With PBEsol, we obtain for trigonal ZrSiC$_{2}$ [P3m1] (+1.5% (0001) biaxial strain, out-of-plane dimension fixed) a calculated band gap of 0.43 eV. With PBEsol, we obtain for an ultrathin sheet of CrOCl an electron affinity (EA) of 4.91 eV. Calculations on triclinic C$_{4}$H$_{24}$Cl$_{2}$N$_{8}$NiO$_{8}$Se$_{4}$ [P$\bar{1}$] with HSE06 (remark: doubtful: it includes the strain energy of another functional's geometry) yield a ΔH$_{f}$ of -0.22 eV atom⁻¹. Calculations on ZrPdSi [P63mc] with PET-OMat-S (machine-learned potential) yield a bulk elastic modulus of 141 GPa. With MACE-MPA-0 (machine-learned potential), we obtain for tetragonal InBi [P4/nmm] ((100) biaxial strain, ε = +4.5%) a min. optical phonon freq. at Γ (imag. as negative) of 30.86 1/cm. Calculations on trigonal TaMoN$_{2}$ [P$\bar{3}$m1] with r2SCAN yield a V/N of 10.4 Å³ per atom. Calculations on Ag3Zn2F7 [I4/mmm] (at 16 GPa) with HSE06 yield a calculated min. direct gap of 3.605 eV and a median photon energy of the optical transitions of 13.34 eV. Calculations on monoclinic Cr$_{4}$Mo$_{3}$ [C2/m] with PET-OMat-S (machine-learned potential) yield an arithmetic mean of the Voigt and Reuss shear moduli of 99.13 GPa, a Young's modulus E in the Hill approximation of 259.7 GPa, a Poisson's ratio (Voigt–Reuss–Hill average) of 0.310, a longitudinal wave velocity of the polycrystalline aggregate of 6.426 km s⁻¹, a transverse acoustic velocity v$_{T}$ in polycrystalline form of 3.371 km s⁻¹ and a Debye temperature from elastic constants of 471.6 K.